crystal  system  theory  remark  result
reaction Mo(C6H6)2(g) + 8/3 SiH3Cl(g) → MoSi2(s) + 2 C6H6(g) + 2/3 SiCl4(g) + 4 H2(g)  -  ωB97M(2) with measured sublimation enthalpies and rev-vdW-DF2's formation energy of the solid  the same calculation in ωB97M-V missed its lab check  enthalpy of reaction at 298 K -3.18 eV
wurtzite InN  palladium atom occupying an indium lattice site (PdIn)  r2SCAN with HSE06 band edges  an unsure finite-size correction; less sure for a partly filled d or f shell; this method missed its lab check  (+1/0) charge transition level above the VBM 0.66 eV; (+1/0) charge transition level below the CBM 0.02 eV
SiO2 on Si(001) under 1.5% biaxial tension  Si vacancy (charge -1; spin moment 1 μB; 2.1 Å into the Si from the interface; nearest its centre are Si at 0.8 Å, Si at 2.1 Å and O at 2.2 Å) in a stack  PBEsol on HSE06 geometries  atoms' shifts narrowly missed their lab check; one small model of the interface; atoms move off their sites  Si 2p ΔBE due to the defect (initial state, single atom, r = 0.8 Å from the defect centre) 0.06 eV; Si 2p ΔBE due to the defect (initial state, single atom, r = 2.1 Å from the defect centre) -0.69 eV; O 1s ΔBE due to the defect (initial state, single atom, r = 2.2 Å from the defect centre) -0.76 eV; Si 2p ΔBE due to the defect (initial state, single atom, r = 2.2 Å from the defect centre) -0.52 eV; O 1s ΔBE due to the defect (initial state, single atom, r = 2.4 Å from the defect centre) -0.90 eV; Si 2p ΔBE due to the defect (initial state, single atom, r = 2.5 Å from the defect centre) -0.68 eV
gamma-InSe  interstitial iron atom (Fe(i)), in the growth that favours it most, with chemical potentials relative to the elements of 0 eV for Fe  r2SCAN+rVV10 with HSE06 band edges  a lower state may be missing; the defect may not keep this charge in a larger cell; an unsure finite-size correction; not checked against measurements  formation energy at the VBM for charge state +3 1.80 eV